ZnEt2 adsorbed on β-Si3N4(0001) with 6.0 F and 6.0 NH per nm², non-dissociative adsorption, θ = 0.67 nm⁻² by HSE06-D3//r2SCAN+rVV10 (remark: not checked against measurements) -> adsorption energy (negative if bound) -0.58 eV
Si2H6 on O/Ru(0001) at an O precoverage of 5.9 atoms/nm², slab cell with a surface area of 1.02 nm² by r2SCAN+rVV10//rev-vdW-DF2 (remark: the same calculation in rev-vdW-DF2 missed its lab check on clean surfaces; an adsorbate has partly split; it may split as it lands) -> adsorption energy (negative if bound) -4.63 eV
adsorbed HCOOH on clean anatase-TiO2(101), non-dissociative adsorption, θ = 0.86 nm⁻² by ωB97M-V//r2SCAN+rVV10 -> adsorption energy (negative if bound) -1.20 eV
HCl adsorbed at the bare (110) facet of GaAs, non-dissociative adsorption, θ = 0.74 nm⁻² by ωB97M-V//r2SCAN+rVV10 (remark: the same calculation in r2SCAN+rVV10 missed its lab check; at best metastable, as a reacted form is lower in r2SCAN+rVV10) -> adsorption energy (negative if bound) -0.35 eV
Al(CH3)2Cl(ads) on IrAl(110) with Al/Ir termination by optB88-vdW//rev-vdW-DF2 (remark: the same calculation in rev-vdW-DF2 missed its lab check) -> adsorption energy (negative if bound) -1.87 eV, formation energy (against Al(s), CH4(g), HCl(g) and H2(g)) -1.94 eV
CF3CH2OH on hydroxylated α-Al2O3(0001) with 15.3 bridging OH per nm², non-dissociative adsorption, θ = 0.73 nm⁻² by r2SCAN+rVV10 (remark: not checked against measurements) -> adsorption energy (negative if bound) -0.90 eV
MeOH adsorbed on bare hexagonal La2O3(0001), non-dissociative adsorption, θ = 0.83 nm⁻² by HSE06-D3//r2SCAN+rVV10 (remark: at best metastable, as a reacted form is lower in r2SCAN+rVV10) -> adsorption energy (negative if bound) -0.84 eV
Mo(PhEt)2 adsorbed on Mo(110), PhEt: ethylbenzene by RPBE//rev-vdW-DF2 (remark: the same calculation in rev-vdW-DF2 missed its lab check) -> adsorption energy (negative if bound) 0.21 eV, formation energy (against Mo(s), CH4(g) and H2(g)) 19.02 eV
benzaldehyde adsorbed on TiN(111), with a full layer of NH in the places of the next N, coverage 1.08 per nm², intact by r2SCAN+rVV10 (remark: not checked against measurements; an idealized termination) -> adsorption energy (negative if bound) -0.73 eV
acetic acid adsorbed on Si(100)-(2×1), with one H on each dimer atom, non-dissociative adsorption, θ = 0.85 nm⁻² by RPA@PBEsol//r2SCAN+rVV10 (remark: not checked against measurements; at best metastable, as a reacted form is lower in r2SCAN+rVV10) -> adsorption energy (negative if bound) -0.28 eV
HfCp2Me2 adsorbed on α-cristobalite SiO2(101) with 2.4 OSiMe3 and 2.4 OH per nm², non-dissociative adsorption, θ = 0.61 nm⁻² by rev-vdW-DF2//r2SCAN+rVV10 (remark: not checked against measurements; one of several forms of this termination) -> adsorption energy (negative if bound) -0.49 eV
acetic acid adsorbed on hydroxylated rutile SnO2(110), with 4.7 terminal OH and 4.7 bridging OH per nm², non-dissociative adsorption, θ = 0.78 nm⁻² by r2SCAN+rVV10 (remark: not checked against measurements; depends on the slab's thickness) -> adsorption energy (negative if bound) -0.81 eV
SiMe3(NHSiMe3) adsorbed on bare monoclinic ZrO2(-111), coverage 0.75 per nm², intact by HSE06-D3//r2SCAN+rVV10 (remark: not checked against measurements; at best metastable, as a reacted form is lower in r2SCAN+rVV10) -> adsorption energy (negative if bound) -1.66 eV
SiH4 adsorbed on bare In0.5Ga0.5As(110), coverage 0.69 per nm², intact by r2SCAN+rVV10 (remark: this method missed its lab check; the alloy is an ordered stand-in) -> adsorption energy (negative if bound) -0.35 eV
acetylacetone (enol) adsorbed on hydroxylated bixbyite Y2O3(111), with 3.1 bridging OH per nm², non-dissociative adsorption, θ = 0.52 nm⁻² by rev-vdW-DF2//r2SCAN+rVV10 (remark: not checked against measurements; at best metastable, as a reacted form is lower in r2SCAN+rVV10) -> adsorption energy (negative if bound) -1.26 eV
Hacac adsorbed on Si-terminated PtSi(011) (axes b < a < c), Hacac: acetylacetone (enol) by optB88-vdW//rev-vdW-DF2 (remark: the same calculation in rev-vdW-DF2 missed its lab check) -> adsorption energy (negative if bound) -2.07 eV, formation energy (against CH4(g), H2O(g) and H2(g)) 3.16 eV
CH3CHCH2 adsorbed on Si-terminated t-MoSi2(112) by optB88-vdW//rev-vdW-DF2 (remark: the same calculation in rev-vdW-DF2 missed its lab check) -> adsorption energy (negative if bound) -1.26 eV, formation energy (against CH4(g) and H2(g)) 1.54 eV
SiMe3(OEt) adsorbed on bare α-MoO3(010), non-dissociative adsorption, θ = 0.77 nm⁻² by r2SCAN+rVV10 (remark: not checked against measurements; the gap nearly closes, so it's sensitive to the cell and method; at best metastable, as a reacted form is lower in r2SCAN+rVV10) -> adsorption energy (negative if bound) -0.40 eV
HCl on Si-terminated C54-TiSi2(111) by rev-vdW-DF2 (remark: this method missed its lab check) -> adsorption energy (negative if bound) -0.23 eV
trisilylamine adsorbed on bare Ge(100), with buckled dimers (p(2×2)), non-dissociative adsorption, θ = 0.78 nm⁻² by RPBE-D3//r2SCAN+rVV10 (remark: the same calculation in r2SCAN+rVV10 missed its lab check; at best metastable, as a reacted form is lower in r2SCAN+rVV10) -> adsorption energy (negative if bound) -0.39 eV
cyclo[CH(SiH3)CHCHCHCH] ring on the Ru/Si termination of CsCl-type RuSi(110) by r2SCAN+rVV10//rev-vdW-DF2 (remark: the same calculation in rev-vdW-DF2 missed its lab check) -> adsorption energy (negative if bound) -2.70 eV, formation energy (against SiH4(g), CH4(g) and H2(g)) 4.07 eV
NO on the (111) surface of copper by optB88-vdW//rev-vdW-DF2 (remark: the same calculation in rev-vdW-DF2 missed its lab check) -> adsorption energy (negative if bound) -1.20 eV, formation energy (against NH3(g), H2O(g) and H2(g)) 2.90 eV
Ir(EtCp)(cod) adsorbed on Ir(111) precovered with 1.2 (EtCp) per nm², 1.61 nm² cell, cod: 1,5-cyclooctadiene by r2SCAN+rVV10//rev-vdW-DF2 (remark: the same calculation in rev-vdW-DF2 missed its lab check on clean surfaces) -> adsorption energy (negative if bound) -1.63 eV
SiH3F adsorbed on Ni/Si-terminated NiSi(111) by rev-vdW-DF2 (remark: this method missed its lab check) -> adsorption energy (negative if bound) -0.31 eV, formation energy (against HF(g), SiH4(g) and H2(g)) -1.41 eV
Ni(CH2CHCH2)2(ads) on NiAl(110) with Al/Ni termination by r2SCAN+rVV10//rev-vdW-DF2 (remark: the same calculation in rev-vdW-DF2 missed its lab check) -> adsorption energy (negative if bound) -1.10 eV, formation energy (against Ni(s), CH4(g) and H2(g)) 6.97 eV
SiMe3Cl adsorbed on bare monoclinic HfO2(-111), non-dissociative adsorption, θ = 0.76 nm⁻² by RPA+rSE@PBEsol//r2SCAN+rVV10 (remark: not checked against measurements; at best metastable, as a reacted form is lower in r2SCAN+rVV10) -> adsorption energy (negative if bound) -0.87 eV
EtSH adsorbed on bare CoSi2(111), ending in a Si-Co-Si trilayer, non-dissociative adsorption, θ = 0.91 nm⁻² by rev-vdW-DF2 (remark: not checked against measurements) -> adsorption energy (negative if bound) -1.01 eV
SiHCl3 adsorbed on the hydrogen-terminated Si0.5Ge0.5(100) surface with a (2×1) dimer reconstruction and a single H on each dimer atom, non-dissociative adsorption, θ = 0.82 nm⁻² by HSE06-D3//r2SCAN+rVV10 (remark: not checked against measurements; one random arrangement of the alloy) -> adsorption energy (negative if bound) -0.48 eV
surface-bound CH3NC(CH3)NCH2 on aluminum-terminated θ-CuAl2(001) by optB88-vdW//rev-vdW-DF2 (remark: the same calculation in rev-vdW-DF2 missed its lab check) -> adsorption energy (negative if bound) -3.56 eV, formation energy (against CH4(g), NH3(g) and H2(g)) 2.47 eV
O2 adsorbed on hydroxylated wurtzite ZnO(10-10), with 3.0 terminal OH, 3.0 bridging OH and 3.0 H2O per nm², coverage 0.75 per nm², intact by HSE06-D3//r2SCAN+rVV10 (remark: not checked against measurements) -> adsorption energy (negative if bound) -0.12 eV
cyclo[CH(SiH3)CHCHCHCH](ads) on CoSi(100), Co/Si-terminated by optB88-vdW//rev-vdW-DF2 (remark: the same calculation in rev-vdW-DF2 missed its lab check; some starts fell apart, so it may be short-lived) -> adsorption energy (negative if bound) -2.00 eV, formation energy (against SiH4(g), CH4(g) and H2(g)) 3.96 eV
HF adsorbed on OH-terminated amorphous Ta2O5 (4.7 OH nm⁻²), non-dissociative adsorption, θ = 0.79 nm⁻² by r2SCAN+rVV10 (remark: not checked against measurements; one small patch, and a learned potential made the glass; the surface is metastable, as it has a lower form) -> adsorption energy (negative if bound) -0.91 eV